DFT results

compound; system; functional; Hirshfeld charge on the Ir in the first reactant [e]; N-O distance (reacting bond in the second reactant) [Å]; N-O Mayer bond order (reacting bond in the second reactant); Hirshfeld charge on the N at the reaction site in the second reactant [e]
the gas-phase oxygen transfer Ir(C2H4)(acac) + N2O → IrO(C2H4)(acac) + N2; acac: acetylacetonate; ωB97X-D3(BJ); 0.18; 1.18; 1.74; 0.22